DFT results

Ni2SiO4 (space group Fd-3m, no. 227) (uniaxial strain ε = -1% along [111]) was studied in WC, where its magnetic moment equals 0.57 μ_B/atom.
Within MGGAC, MnFe4Pd2Ni (space group P4/mmm) (+1.2% uniaxial strain along [100]) is found to have a magnetic moment of 2.17 μ_B/atom.
Within PBEsol, MgTaCo4Ga2 (space group P4/mmm) is found to have a magnetic moment of 0.14 μ_B/atom.
Al4Co3Fe (space group P4/mmm, no. 123) was studied in PBEsol, where its magnetic moment equals 0.03 μ_B/atom.
Ca2LaRuO6 (space group P-1) was studied in r²SCAN+rVV10, where its magnetic moment equals 0.30 μ_B/atom.
NiZn2O3 (space group P-3m1, no. 164) was studied in PBEsol, where its magnetic moment equals 0.33 μ_B/atom.
IrCa3O6 (space group Fm-3m, no. 225) was studied in r²SCAN-L (remark: doubtful: the run may have ended in a false, metastable or unconverged electronic or spin state), where its magnetic moment equals 0.00 μ_B/atom.
V5MnB8 (space group C2, no. 5) (under biaxial strain of -1% in the (100) plane) was studied in TASK (remark: doubtful), where its magnetic moment equals 0.20 μ_B/atom.
AlNi5Fe (space group P4/mmm, no. 123) was studied in LDA (remark: not the ground state), where its magnetic moment equals 0.00 μ_B/atom.
CoCu5 (space group P2/m) (on the lattice of AlCu5) was studied in PBEsol, where its magnetic moment equals 0.22 μ_B/atom.
Ag2Au6Mn (space group C2/m, no. 12) (under biaxial strain of +1.2% in the (100) plane) was studied in r2SCAN, where its magnetic moment equals 0.50 μ_B/atom.
BaEuAg2Cu2Ge4 (space group C222) (+2% uniaxial strain along [001]) was studied in HSE06, where its magnetic moment equals 0.70 μ_B/atom.